Computed values

ScAg₃As₂O₈ in C2/m, #12, uniaxial strain ε = +3% along [010] by r²SCAN => E_strain 4.445 meV atom⁻¹, uniaxial stress (+ tensile, − compressive) 3.564 GPa
ordered In₀.₂₅Ga₀.₇₅N in P4̄m2, #115, uniaxial strain ε = +0.75% along [100] by GFN1-xTB (tight binding) => E_strain 0.316 meV atom⁻¹, uniaxial stress (+ tensile, − compressive) 0.933 GPa
Te₄As₃PI₄ in P3m1, #156, uniaxial strain ε = +1.6% along [11̄00] by DFT-LDA => E_strain 1.366 meV atom⁻¹, uniaxial stress (+ tensile, − compressive) 0.951 GPa
Ca₂HgF₆ in Immm, #71, under biaxial strain of +1.2% in the (001) plane by PET-MAD-S 1.6 (machine-learned potential) => E_strain 1.539 meV atom⁻¹, average in-plane stress (tensile positive) 1.494 GPa
A-type yttria, uniaxial strain ε = +0.75% along [11̄00] by r²SCAN => E_strain 0.172 meV atom⁻¹, uniaxial stress (+ tensile, − compressive) 0.584 GPa
BaTaNbO₆ in Cm, #8, uniaxial strain ε = -0.75% along [001] by r²SCAN => E_strain 0.363 meV atom⁻¹, uniaxial stress (+ tensile, − compressive) -0.999 GPa
stannite copper zinc germanium sulfide in I4̄2m, #121, under biaxial strain of -1.5% in the (001) plane by GGA-PBEsol => E_strain 2.610 meV atom⁻¹, average in-plane stress (tensile positive) -1.553 GPa
MgPb₃Sn₂Se₆ in P3m1, #156, [112̄0]–[11̄00] shear strain: +1.8% by GGA-PBEsol => E_strain 0.771 meV atom⁻¹, shearing stress (τ) 0.520 GPa
CsMg₄PAs₂ in P4/mmm, #123, under biaxial strain of +1% in the (100) plane by r2SCAN+SOC => E_strain 1.181 meV atom⁻¹, average in-plane stress (tensile positive) 0.705 GPa
Au2ZnSiS4 in Pmn21, -1.2% biaxial strain in the (001) plane by r²SCAN => E_strain 1.003 meV atom⁻¹, average in-plane stress (tensile positive) -0.620 GPa
LaLuNb₂O₈ in Cm, #8, under biaxial strain of -1% in the (001) plane by GGA-PBEsol => E_strain 1.917 meV atom⁻¹, average in-plane stress (tensile positive) -2.307 GPa
RbPtO₆Cl in P312, #149, uniaxial strain ε = -0.5% along [0001] by r2SCAN+rVV10 => E_strain 0.078 meV atom⁻¹, uniaxial stress (+ tensile, − compressive) -0.354 GPa
Sc₂GaN₃ in Immm, #71, under biaxial strain of +2.4% in the (001) plane by r²SCAN => E_strain 17.77 meV atom⁻¹, average in-plane stress (tensile positive) 10.83 GPa
RbBrF₆ (rubidium hexafluorobromate) in R3̄m, #166, under biaxial strain of +1.5% in the (101̄0) plane by PET-OMat-S (machine-learned potential) => E_strain 0.557 meV atom⁻¹, average in-plane stress (tensile positive) 0.335 GPa
ordered PbSnS₁.₅Se₀.₅ in R3̄m, #166, uniaxial strain ε = -4.5% along [0001] by r2SCAN+rVV10 => E_strain 8.410 meV atom⁻¹, uniaxial stress (+ tensile, − compressive) -2.182 GPa
ω-titanium, uniaxial strain ε = +1.5% along [0001] by PET-MAD-S 1.6 (machine-learned potential) => E_strain 2.647 meV atom⁻¹, uniaxial stress (+ tensile, − compressive) 3.214 GPa
ordered Hf₀.₅Zr₀.₅O₂ in I4̄m2, #119, under biaxial strain of -1.5% in the (001) plane by vdW-DF-C09 => E_strain 5.606 meV atom⁻¹, average in-plane stress (tensile positive) -4.133 GPa
GaSiO₃ in P3̄1m, #162, [0001]–[112̄0] shear strain: +1.5% by r2SCAN+D4 => E_strain 0.342 meV atom⁻¹, shearing stress (τ) 0.645 GPa
ordered Mg₀.₄Cd₀.₆Se₀.₂Te₀.₈ in R3m, #160, under biaxial strain of +1.6% in the (101̄0) plane by r²SCAN => E_strain 3.233 meV atom⁻¹, average in-plane stress (tensile positive) 0.968 GPa
AgHSe in Aem2, #39, ε_biax = +3% in the (100) plane, all other strains zero by SCAN+rVV10 => E_strain 3.236 meV atom⁻¹, average in-plane stress (tensile positive) 0.924 GPa
zinc blende mercury telluride, under biaxial strain of -1.5% in the (001) plane by r²SCAN => E_strain 1.844 meV atom⁻¹, average in-plane stress (tensile positive) -0.571 GPa
Bi₂O₂Se (bismuth oxyselenide) in I4/mmm, #139, uniaxial strain ε = +0.5% along [100] by AM05 => E_strain 0.155 meV atom⁻¹, uniaxial stress (+ tensile, − compressive) 0.607 GPa
Cd₂Zn₄SeS₅ in P1, #1, +3% strain along the [001] axis, no transverse cell relaxation by SevenNet-l3i5+D3(BJ) (machine-learned potential) => E_strain 6.215 meV atom⁻¹, uniaxial stress (+ tensile, − compressive) 2.998 GPa
MgIn₂GeN₄ in I4̄2m, #121, ε_biax = -1.5% in the (100) plane, all other strains zero by r²SCAN => E_strain 6.428 meV atom⁻¹, average in-plane stress (tensile positive) -5.210 GPa
ilmenite CdSnO3 in R-3, -1.5% uniaxial strain along [11-20] by MACE-MPA-0 (machine-learned potential) => E_strain 1.468 meV atom⁻¹, uniaxial stress (+ tensile, − compressive) -2.282 GPa
ordered Cd₀.₂Hg₀.₄Zn₀.₄Se in I4̄m2, #119, under biaxial strain of +1% in the (001) plane by vdW-DF-cx => E_strain 0.641 meV atom⁻¹, average in-plane stress (tensile positive) 0.387 GPa
ordered Mg₀.₇₅Cd₀.₂₅Te in P4̄3m, #215, -1.5% strain along the [111] axis, no transverse cell relaxation by PET-MAD-S 1.6 (machine-learned potential) => E_strain 1.412 meV atom⁻¹, uniaxial stress (+ tensile, − compressive) -0.912 GPa
Ga₅Al₂SbAs₆ in R3m, #160, +3% strain along the [112̄0] axis, no transverse cell relaxation by r²SCAN => E_strain 8.475 meV atom⁻¹, uniaxial stress (+ tensile, − compressive) 3.699 GPa
ordered Hg₀.₈Cd₀.₂Se₀.₂Te₀.₈ in R3m, #160, [112̄0]–[0001] shear strain: +3.6% by PET-OMat-S+D3(BJ) (machine-learned potential) => E_strain 1.433 meV atom⁻¹, shearing stress (τ) 0.384 GPa
stannite Cu₂HgGeS₄ in I4̄2m, #121, [001]–[110] shear strain: +3.38% by r²SCAN => E_strain 2.740 meV atom⁻¹, shearing stress (τ) 1.308 GPa
ordered BaZr₀.₅Ti₀.₅O₃ in Fm3̄m, #225, uniaxial strain ε = +1.5% along [111] by GGA-PBEsol => E_strain 2.347 meV atom⁻¹, uniaxial stress (+ tensile, − compressive) 3.698 GPa
In₃N₂P in P3m1, #156, uniaxial strain ε = +2% along [112̄0] by SevenNet-0 (machine-learned potential) => E_strain 1.874 meV atom⁻¹, uniaxial stress (+ tensile, − compressive) 1.588 GPa